Cu(111) (Fm3̄m)/Ag₄SiO₄(101) (P4₂/n) stack | r²SCAN+rVV10 | shortest distance across 1.96 Å | interface dipole -0.145 eV